Calculated properties

interstitial H in amorphous InGaZnO4 (charge -1, as a hydroxyl whose O is bonded to Ga at 1.91 Å, In at 2.21 Å, with the next O 2.08 Å from H) was studied in r2SCAN meta-GGA (remark: a learned potential made the glass; this method's wavenumbers just missed their lab check), where its harmonic vibrational frequency of the O-H stretch equals 3569 cm⁻¹, its O–H bond distance equals 0.974 Å and its H Bader charge equals 0.61 e.